Simulation summary

TM run on Y4Pt4GaSn (P4/m, #83) (remark: doubtful: it includes the strain energy of another functional's geometry) finished: alloy formation enthalpy from the P4/mbm parent compounds Y2Pt2Sn and Y2Pt2Ga = 2.412 meV per atom